DFT results

monoclinic ordered TiPtSe3.5Te0.5 in Pm, #6, Fe on the Pt site (Fe_Pt) (next to 5 Se and 1 Te), substitution level 1/4
functional: r²SCAN+rVV10
density of states within about 0.4 eV of the Fermi level: 0.376 states/eV per atom
spin polarisation near the Fermi level: -5.31 %
net spin moment of the cell: 1.929 μB
largest spin moment on one atom: 2.155 μB

tetragonal intermetallic Ba2Ag3ZnAl4 in P-4m2, #115, neutral interstitial Ba (Ba_i), 30-site supercell, all Δμ = 0 relative to the elemental phases
functional: r2SCAN
formation energy: 2.04 eV

tetragonal Hf4NbVGe4 (hafnium niobium vanadium germanide) in P4/m, #83
functional: PET-OMat-S (machine-learned potential)
transverse speed of sound in a polycrystal: 2.862 km/s
elastic Debye temperature: 362.1 K

rhombohedral ordered In0.25Al0.75Sb(11-20) surface in R3m, #160, 11.1 Å thick layer
functional: LDA
remark: doubtful: it includes the strain energy of another functional's geometry
surface energy: 0.66 J/m2

La3Ni4Si2 in C2/m, (110) surface, 14.9 Å film
functional: TASK
density of states within about 0.2 eV of the Fermi level: 0.672 states/eV per atom

ZnIn2SnSb4 in I-42m, (100) surface, 12.8 Å film
functional: PBEsol
surface energy: 0.68 J/m2

tetragonal intermetallic BaIrGa6 in P4/mmm, #123, K on the Ba site (K_Ba), substitution level 1/4
functional: vdW-DF2
remark: doubtful: it includes the strain energy of another functional's geometry
substitution energy: 1.18 eV

tetragonal silver tantalate(100) surface in P4/mbm, #127, 8.3 Å thick layer
functional: r²SCAN+rVV10
remark: doubtful: it includes the strain energy of another functional's geometry
surface energy: 1.45 J/m2

orthorhombic AsCdSbSn in I212121, #24, neutral interstitial Sb (Sb_i), supercell size: 32 atoms
functional: r2SCAN
largest shift of a host atom: 2.518 Å

monoclinic Pb5CdS6 (lead cadmium sulfide) in C2/m, #12, (010) surface plane, 12.3 Å thick layer
functional: HISS+SOC
electron affinity: 3.57 eV

Y2NiGe6 in Pm
functional: vdW-DF3-opt2
density of states within about 0.4 eV of the Fermi level: 0.289 states/eV per atom

rhombohedral intermetallic CaAu2Al(11-20) surface in R-3m, #166, 8.9 Å thick layer
functional: r2SCAN
surface energy: 1.03 J/m2

tetragonal intermetallic Pd5Zn4Al(110) surface in P4/mmm, #123, 4.4 Å thick layer
functional: r²SCAN+SOC
remark: doubtful: it includes the strain energy of another functional's geometry
surface energy: 1.35 J/m2

tetragonal intermetallic Hg2Mo2NiIr3 in I4mm, #107
functional: PET-OMat-S (machine-learned potential)
volume: 15.9 Å³/atom

GaAl5P4As2 in P3m1, neutral Al-on-As antisite (next to 4 Al), 36-atom cell, from the pure elements
functional: HSE06
remark: doubtful: it includes the strain energy of another functional's geometry
formation energy: 4.35 eV

Mg2VRh5B2 in P4/mbm
functional: PBEsol
density of states within about 0.4 eV of the Fermi level: 0.394 states/eV per atom
spin polarisation near the Fermi level: 15.72 %
largest spin moment on one atom: 0.427 μB

monoclinic Al5Ga2P2Sb6Si in Cm, #8, near configuration
functional: BEEF-vdW
remark: doubtful: it includes the strain energy of another functional's geometry
interaction energy of the pair (negative for attraction): -0.301 eV

Ti5Cr2C2N5 in R3m
functional: r2SCAN
density of states within about 0.4 eV of the Fermi level: 0.319 states/eV per atom
spin polarisation near the Fermi level: 1.64 %
largest spin moment on one atom: 2.520 μB

Ga5As3Se3 in Pmm2, S substituting for As (site 1 of 2), 1 in 12
functional: MACE-MPA-0 (machine-learned potential)
substitution energy: -0.22 eV

La3ScZn4 in P4/mmm, (110) surface, 7.4 Å film
functional: PBEsol
surface energy: 0.96 J/m2

anticotunnite lithia(001) surface, 14.6 Å thick layer
functional: PBEsol
electron affinity: 1.08 eV

trigonal MgYNi2Si2 (magnesium yttrium nickel silicide) in P-3m1, #164, (10-10) surface plane, 17.4 Å thick layer
functional: HSE06
density of states within about 0.2 eV of the Fermi level: 0.394 states/eV per atom

monoclinic GeSi2Sn3 in Cm, #8, neutral Sn vacancy defect (v_Sn) (site 3 of 6), supercell size: 36 atoms
functional: r2SCAN
calculated gap between filled and empty levels: 0.000 eV

monoclinic N2Sc4Se3(010) surface in C2/m, #12, 5.5 Å thick layer
functional: r2SCAN
surface energy: 1.25 J/m2